First-principles data

Within PBEsol, Ba3HfTi2O9 (#38) (-1.2% uniaxial strain parallel to [001]) is found to have a volume per atom of 13.2 Å3/atom.
In2AsP (#115) was studied in PBE, where its volume per atom equals 28.0 Å3/atom.